Computed values

Crystal, Case, Method, Remark, ΔE_rxn [eV]
"ordinary bond between two As atoms in the near-interface region of Al2O3 on (001)-oriented, As-terminated In0.5Ga0.5As", "1.2 Å into the In0.5Ga0.5As from interface 1, the upper As-terminated (001) face of In0.5Ga0.5As against Al2O3, total charge 0, reaction: among the atoms of As-As + HF, a step that breaks As-As, Al-O and F-H and forms As-As, As-H, Al-F and Al-F", r2SCAN+rVV10, one path at one site in one model; an end point may not be fully relaxed; the path dips below its start; not checked against measurements, -1.48
intact In–O bond near the amorphous HfO2/amorphous InGaZn4O7 interface, "0.7 Å into the amorphous InGaZn4O7 from interface 2, total charge 0, reaction: among the atoms of In-O + HF, a step that breaks Ga-F, Zn-O, Zn-O, Zn-O, O-Hf, Hf-O, Hf-O and O-H and forms Zn-F, Zn-O, Zn-O, O-Hf, O-Hf, Hf-O, Hf-O and O-H", r2SCAN+rVV10, one path at one site in one model; an end point may not be fully relaxed; may include a change elsewhere in the stack; not checked against measurements, 0.18
"near-interface dangling-bond defect on a C atom bonded to three Si atoms, in SiO2 on the polar (0001)/(000-1) surfaces of 4H-SiC", "0.8 Å into the 4H-SiC from interface 2, the C face, (000-1), of 4H-SiC against SiO2, total charge 0, reaction: C-H + H2O → C-OH + H2", HISS, one path at one site in one model; an end point may not be fully relaxed; the path dips below its end; not checked against measurements, 2.45
gallium dangling bond back-bonded to three nitrogen atoms near the interface of Si3N4 with the (1-100) surface of GaN, "0.7 Å into the GaN from interface 1, total charge 0, reaction: Ga• + H2 → Ga-H + H", hybrid DFT (HSE06), "one path at one site in one model; the end was held apart, and is no minimum; not checked against measurements", 1.14
regular Si-O bond near the interface of HfO2/SiO2 on Si(001), "1.7 Å into the amorphous SiO2 from interface 1, the upper (001) face of Si against SiO2, total charge 0, reaction: among the atoms of Si-O + H2O, a step that breaks Hf-O and O-H and forms O-H and Si-O", DFT (r2SCAN), one path at one site in one model; not checked against measurements, 2.39
an N dangling bond (backed by two Si) near the interface of Si3N4 on the polar faces of Al0.25Ga0.75N, "3.3 Å into the amorphous Si3N4 from interface 2, the N face, (000-1), of Al0.25Ga0.75N against Si3N4, total charge 0, reaction: N• + H2 → N-H + H", LC-ωPBE, "one path at one site in one model; the released atom ends up bonded, not free; an end point may not be fully relaxed; the path dips below its end; the reactants have a lower arrangement; not checked against measurements", -1.76
Si_2O≡Si dangling bond near the Si(001)/SiO2 interface, "1.2 Å into the Si from interface 1, total charge 0, reaction: Si• + NH3 → Si-NH2 + H", HISS, "one path at one site in one model; the released atom ends up bonded, not free; an end point may not be fully relaxed; the path dips below its end; not checked against measurements", -0.19
"a Si dangling bond (backed by one Ge, one O and one Si) near the interface of HfO2/SiO2 on Si0.75Ge0.25(001) strained to Si", "0.6 Å into the Si0.75Ge0.25 from interface 1, the upper (001) face of Si0.75Ge0.25 against SiO2, total charge 0, reaction: Si• + HCl → Si-Cl + H", RPBE, "one path at one site in one model; the molecule starts bonded to another atom; the released atom ends up bonded, not free; an end point may not be fully relaxed; the products have a lower arrangement; not checked against measurements", 0.88
regular Ge-Ge bond near the nitrided GeO2/Ge(001) interface, "1.1 Å into the Ge from interface 2, total charge 0, reaction: among the atoms of Ge-Ge + H2O, a step that breaks Ge-Ge and O-H and forms Ge-H and Ge-H", RPBE, one path at one site in one model; not checked against measurements, 0.97